r2SCAN predicts that orthorhombic Sc₄Ni₃Si (Pmm2) has an E_form of -0.55 eV/atom.
r2SCAN gives monoclinic KGd(CO₃)₂ (C2/c) an E_form of -2.29 eV/atom.
r2SCAN+rVV10 predicts that triclinic K₃Ge(OH)S₃·H₂O (P-1) has an E_form of -1.26 eV/atom.
r2SCAN+rVV10 predicts that tetragonal Cu₂BeSnTe₄ (I-42m) has an E_form of -0.22 eV/atom.